First-principles data

formula; functional; remark; result
a-Ti0.4Hf0.3Ta0.3O2.15; r2SCAN+rVV10; a learned potential made the glass; "density 6.755 g/cm^3; Young's modulus 103 GPa; average cation coordination number 5.81; mean bond distance 1.997 Å; E_form -3.32 eV atom⁻¹"
a-Ge0.34P0.11Te0.35Se0.2; r2SCAN+rVV10; a learned potential made the glass; "density 4.852 g/cm^3; Young's modulus 23.1 GPa; average coordination number 2.79; mean bond distance 2.530 Å; E_form 0.00154 eV atom⁻¹"
a-Al0.55Si0.28Hf0.17O1.725; r2SCAN with HSE06's shift; a learned potential made the glass; "theoretical optical band gap (Tauc) 6.12 eV; optical constant n at 633 nm 1.706"
a-Si0.67Mg0.33O1.67; DFT-HSE06; a learned potential made the glass; theoretical bandgap with tail states 5.32 eV
amorphous Co0.72Fe0.18B0.1 alloy; DFT-r2SCAN; a learned potential made the glass; "density 8.388 g/cm^3; average coordination number 12.4; mean bond distance 2.471 Å; E_form 0.0561 eV atom⁻¹"
a-Ge0.17Se0.83; r2SCAN with HSE06's shift; a learned potential made the glass; optical constant n at 1550 nm 2.470
a-AlLaOxNy (Al:La = 58:42, O:N = 53:47); r2SCAN with HSE06's shift; a learned potential made the glass; "theoretical optical band gap (Tauc) 3.52 eV; optical constant n at 633 nm 2.143"
amorphous Si92B8 oxynitride with 55% N; r2SCAN with HSE06's shift; a learned potential made the glass; "theoretical optical band gap (Tauc) 4.64 eV; optical constant n at 633 nm 1.761"